compound; space group; measured; theory; result
In2Ba4Te2Se5; P4/mbm, no. 127; -; Boltzmann equation in r2SCAN+rVV10; "Wigner coherence term as a fraction of the total lattice thermal conductivity at room temperature (r2SCAN, Boltzmann transport) 12.00 %; ratio of largest to smallest principal lattice thermal conductivity at room temperature from the phonon Boltzmann equation at the r²SCAN level 1.02; lattice contribution to the thermal conductivity along the least conducting axis at room temperature, calculated by solving the BTE with the r²SCAN functional 1.00 W/(m·K); mean relative phonon linewidth at room temperature (BTE, r2SCAN) 1.80 %; average κL at room temperature (BTE, r2SCAN) 1.01 W/(m·K)"
zinc oxide (ZnO); -; thermal conductivity 0.54 W/(cm K) (wurtzite, 300 K); Boltzmann equation in r2SCAN; "Wigner coherence term as a fraction of the total lattice thermal conductivity at room temperature (r2SCAN, Boltzmann transport) 0.19 %; ratio of largest to smallest principal lattice thermal conductivity at room temperature from the phonon Boltzmann equation at the r²SCAN level 1.14; lattice contribution to the thermal conductivity along the least conducting axis at room temperature, calculated by solving the BTE with the r²SCAN functional 46.57 W/(m·K); mean relative phonon linewidth at room temperature (BTE, r2SCAN) 0.77 %; orientationally averaged κ_lat at room temperature from r2SCAN 48.8 W/(m·K)"
ordered In0.25Ga0.75S; P63/mmc, no. 194; -; Boltzmann equation in r2SCAN+rVV10; "Wigner coherence term as a fraction of the total lattice thermal conductivity at room temperature (r2SCAN, Boltzmann transport) 1.00 %; κ_lat anisotropy (most conductive over least conductive direction) at room temperature in r2SCAN with a dispersion correction 8.9; lattice thermal conductivity along the least conductive direction at room temperature (dispersion-corrected r2SCAN) 1.65 W/(m·K); mean phonon Γ/ω (r2SCAN+vdW, 300 K) 0.7 %; average κL at room temperature (BTE, r2SCAN) 10.34 W/(m·K)"
PtNiS2; P42/m, no. 84; -; Boltzmann equation in r2SCAN; "Wigner coherence term as a fraction of the total lattice thermal conductivity at room temperature (r2SCAN, Boltzmann transport) 0.72 %; mean relative phonon linewidth at room temperature (BTE, r2SCAN) 0.45 %"
Ga2BeO4; Pnma, no. 62; -; Boltzmann equation in r2SCAN; "Wigner coherence term as a fraction of the total lattice thermal conductivity at room temperature (r2SCAN, Boltzmann transport) 5.02 %; ratio of largest to smallest principal lattice thermal conductivity at room temperature from the phonon Boltzmann equation at the r²SCAN level 1.94; lattice contribution to the thermal conductivity along the least conducting axis at room temperature, calculated by solving the BTE with the r²SCAN functional 7.22 W/(m·K); mean relative phonon linewidth at room temperature (BTE, r2SCAN) 1.57 %; average κL at room temperature (BTE, r2SCAN) 10.71 W/(m·K)"
Hf7Ba2O16; R-3, no. 148; -; Boltzmann equation in r2SCAN; "Wigner coherence term as a fraction of the total lattice thermal conductivity at room temperature (r2SCAN, Boltzmann transport) 13.99 %; ratio of largest to smallest principal lattice thermal conductivity at room temperature from the phonon Boltzmann equation at the r²SCAN level 1.56; lattice contribution to the thermal conductivity along the least conducting axis at room temperature, calculated by solving the BTE with the r²SCAN functional 3.93 W/(m·K); mean fractional phonon linewidth ⟨Γ/ω⟩ at room temperature from r²SCAN 2.7 %; average κL at room temperature (BTE, r2SCAN) 4.67 W/(m·K)"
Ta5Nb3O12; P1; -; Boltzmann equation in r2SCAN; "Wigner coherence term as a fraction of the total lattice thermal conductivity at room temperature (r2SCAN, Boltzmann transport) 1.13 %; ratio of largest to smallest principal lattice thermal conductivity at room temperature from the phonon Boltzmann equation at the r²SCAN level 1.11; lattice contribution to the thermal conductivity along the least conducting axis at room temperature, calculated by solving the BTE with the r²SCAN functional 12.77 W/(m·K); mean relative phonon linewidth at room temperature (BTE, r2SCAN) 0.77 %; average κL at room temperature (BTE, r2SCAN) 13.37 W/(m·K); r²SCAN κl,avg at room temperature and grain size d = 50 nm 4.1 W/(m·K)"
SnTi2O6; P-31m, no. 162; -; Boltzmann equation in r2SCAN; "Wigner coherence term as a fraction of the total lattice thermal conductivity at room temperature (r2SCAN, Boltzmann transport) 7.66 %; ratio of largest to smallest principal lattice thermal conductivity at room temperature from the phonon Boltzmann equation at the r²SCAN level 1.04; smallest principal value of the lattice thermal conductivity tensor at room temperature calculated with the r²SCAN functional 7.90 W/(m·K); mean relative phonon linewidth at room temperature (BTE, r2SCAN) 5.51 %; average κL at room temperature (BTE, r2SCAN) 8.17 W/(m·K)"
Nb2SiTe4; P-1, no. 2; -; Boltzmann equation in r2SCAN+rVV10; "Wigner coherence term as a fraction of the total lattice thermal conductivity at room temperature (r2SCAN, Boltzmann transport) 0.75 %; ratio of largest to smallest principal lattice thermal conductivity at room temperature from the phonon Boltzmann equation at the r²SCAN level 9.74; lattice contribution to the thermal conductivity along the least conducting axis at room temperature, calculated by solving the BTE with the r²SCAN functional 1.91 W/(m·K); mean relative phonon linewidth at room temperature (BTE, r2SCAN) 0.74 %; direction-averaged lattice thermal conductivity κL at room temperature from dispersion-corrected r2SCAN 12.7 W/(m·K)"
beta-Al2Ca3N4; -; -; Boltzmann equation in r2SCAN; "Wigner coherence term as a fraction of the total lattice thermal conductivity at room temperature (r2SCAN, Boltzmann transport) 9.89 %; ratio of largest to smallest principal lattice thermal conductivity at room temperature from the phonon Boltzmann equation at the r²SCAN level 1.29; lattice contribution to the thermal conductivity along the least conducting axis at room temperature, calculated by solving the BTE with the r²SCAN functional 5.20 W/(m·K); mean relative phonon linewidth at room temperature (BTE, r2SCAN) 1.77 %; average κL at room temperature (BTE, r2SCAN) 5.80 W/(m·K); r²SCAN κl,avg at room temperature and grain size d = 20 nm 2.8 W/(m·K)"
SnAlAuTe4; P2/m, no. 10; -; Boltzmann equation in r2SCAN+rVV10; "Wigner coherence term as a fraction of the total lattice thermal conductivity at room temperature (r2SCAN, Boltzmann transport) 14.34 %; mean relative phonon linewidth at room temperature (BTE, r2SCAN) 6.42 %"
Th3As4; Pnma; -; Boltzmann equation in r2SCAN; "Wigner coherence term as a fraction of the total lattice thermal conductivity at room temperature (r2SCAN, Boltzmann transport) 9.64 %; mean relative phonon linewidth at room temperature (BTE, r2SCAN) 1.53 %"
BeB2O4; Cc; -; Boltzmann equation in r2SCAN; "Wigner coherence term as a fraction of the total lattice thermal conductivity at room temperature (r2SCAN, Boltzmann transport) 0.60 %; ratio of largest to smallest principal lattice thermal conductivity at room temperature from the phonon Boltzmann equation at the r²SCAN level 1.26; lattice contribution to the thermal conductivity along the least conducting axis at room temperature, calculated by solving the BTE with the r²SCAN functional 77.41 W/(m·K); mean relative phonon linewidth at room temperature (BTE, r2SCAN) 0.25 %; average κL at room temperature (BTE, r2SCAN) 85.19 W/(m·K)"
BaZn2O3; Immm; -; Boltzmann equation in r2SCAN; "Wigner coherence term as a fraction of the total lattice thermal conductivity at room temperature (r2SCAN, Boltzmann transport) 9.89 %; ratio of largest to smallest principal lattice thermal conductivity at room temperature from the phonon Boltzmann equation at the r²SCAN level 1.10; lattice contribution to the thermal conductivity along the least conducting axis at room temperature, calculated by solving the BTE with the r²SCAN functional 3.93 W/(m·K); mean relative phonon linewidth at room temperature (BTE, r2SCAN) 4.79 %; average κL at room temperature (BTE, r2SCAN) 4.08 W/(m·K); r²SCAN κl,avg at room temperature and grain size d = 20 nm 2.3 W/(m·K)"
HfTe2O6; P21/c, no. 14; -; Boltzmann equation in r2SCAN+rVV10; "Wigner coherence term as a fraction of the total lattice thermal conductivity at room temperature (r2SCAN, Boltzmann transport) 27.00 %; ratio of largest to smallest principal lattice thermal conductivity at room temperature from the phonon Boltzmann equation at the r²SCAN level 1.35; lattice contribution to the thermal conductivity along the least conducting axis at room temperature, calculated by solving the BTE with the r²SCAN functional 1.47 W/(m·K); mean relative phonon linewidth at room temperature (BTE, r2SCAN) 3.50 %; direction-averaged lattice thermal conductivity κL at room temperature from dispersion-corrected r2SCAN 1.78 W/(m·K)"
Pt4Cu2SiB2S10; Pmna, no. 53; -; Boltzmann equation in r2SCAN; "Wigner coherence term as a fraction of the total lattice thermal conductivity at room temperature (r2SCAN, Boltzmann transport) 2.63 %; mean fractional phonon linewidth ⟨Γ/ω⟩ at room temperature from r²SCAN 0.8 %; average κL at room temperature (BTE, r2SCAN) 13.21 W/(m·K)"
ordered BeSiAs1.5P0.5; C2, no. 5; -; Boltzmann equation in r2SCAN; "Wigner coherence term as a fraction of the total lattice thermal conductivity at room temperature (r2SCAN, Boltzmann transport) 0.05 %; ratio of largest to smallest principal lattice thermal conductivity at room temperature from the phonon Boltzmann equation at the r²SCAN level 1.05; lattice contribution to the thermal conductivity along the least conducting axis at room temperature, calculated by solving the BTE with the r²SCAN functional 88.47 W/(m·K); mean relative phonon linewidth at room temperature (BTE, r2SCAN) 0.28 %; orientationally averaged κ_lat at room temperature from r2SCAN 90.72 W/(m·K)"
Gd5Ru2O12; C2/m; -; Boltzmann equation in r2SCAN; "Wigner coherence term as a fraction of the total lattice thermal conductivity at room temperature (r2SCAN, Boltzmann transport) 3.98 %; mean relative phonon linewidth at room temperature (BTE, r2SCAN) 1.29 %"
ordered ZnTe0.8S0.2; Imm2, no. 44; -; Boltzmann equation in r2SCAN+rVV10; "Wigner coherence term as a fraction of the total lattice thermal conductivity at room temperature (r2SCAN, Boltzmann transport) 1.27 %; ratio of largest to smallest principal lattice thermal conductivity at room temperature from the phonon Boltzmann equation at the r²SCAN level 1.28; lattice contribution to the thermal conductivity along the least conducting axis at room temperature, calculated by solving the BTE with the r²SCAN functional 7.91 W/(m·K); mean relative phonon linewidth at room temperature (BTE, r2SCAN) 1.27 %; average κL at room temperature (BTE, r2SCAN) 9.02 W/(m·K)"
ordered Zr0.5Ti0.5RuRhAl; P4mm, no. 99; -; Boltzmann equation in r2SCAN; "Wigner coherence term as a fraction of the total lattice thermal conductivity at room temperature (r2SCAN, Boltzmann transport) 1.00 %; mean relative phonon linewidth at room temperature (BTE, r2SCAN) 0.40 %"
ordered GaAs0.75P0.25; P-43m, no. 215; -; Boltzmann equation in r2SCAN; "Wigner coherence term as a fraction of the total lattice thermal conductivity at room temperature (r2SCAN, Boltzmann transport) 1.00 %; ratio of largest to smallest principal lattice thermal conductivity at room temperature from the phonon Boltzmann equation at the r²SCAN level 1.00; lattice contribution to the thermal conductivity along the least conducting axis at room temperature, calculated by solving the BTE with the r²SCAN functional 38.24 W/(m·K); mean relative phonon linewidth at room temperature (BTE, r2SCAN) 0.56 %; orientationally averaged κ_lat at room temperature from r2SCAN 38.2 W/(m·K)"
ZnSb2; Pbca, no. 61; -; Boltzmann equation in r2SCAN; "Wigner coherence term as a fraction of the total lattice thermal conductivity at room temperature (r2SCAN, Boltzmann transport) 2.61 %; ratio of largest to smallest principal lattice thermal conductivity at room temperature from the phonon Boltzmann equation at the r²SCAN level 1.67; lattice contribution to the thermal conductivity along the least conducting axis at room temperature, calculated by solving the BTE with the r²SCAN functional 5.02 W/(m·K); mean relative phonon linewidth at room temperature (BTE, r2SCAN) 0.91 %; average κL at room temperature (BTE, r2SCAN) 6.44 W/(m·K)"
As2SeS2; P21/c, no. 14; -; Boltzmann equation in r2SCAN+rVV10; "Wigner coherence term as a fraction of the total lattice thermal conductivity at room temperature (r2SCAN, Boltzmann transport) 7.54 %; ratio of largest to smallest principal lattice thermal conductivity at room temperature from the phonon Boltzmann equation at the r²SCAN level 3.23; lattice contribution to the thermal conductivity along the least conducting axis at room temperature, calculated by solving the BTE with the r²SCAN functional 0.72 W/(m·K); mean relative phonon linewidth at room temperature (BTE, r2SCAN) 1.71 %; average κL at room temperature (BTE, r2SCAN) 1.45 W/(m·K)"
gamma-lithium beryllium silicate; -; -; Boltzmann equation in r2SCAN; "Wigner coherence term as a fraction of the total lattice thermal conductivity at room temperature (r2SCAN, Boltzmann transport) 4.43 %; ratio of largest to smallest principal lattice thermal conductivity at room temperature from the phonon Boltzmann equation at the r²SCAN level 1.36; lattice contribution to the thermal conductivity along the least conducting axis at room temperature, calculated by solving the BTE with the r²SCAN functional 12.60 W/(m·K); mean relative phonon linewidth at room temperature (BTE, r2SCAN) 1.82 %; orientationally averaged κ_lat at room temperature from r2SCAN 14.4 W/(m·K)"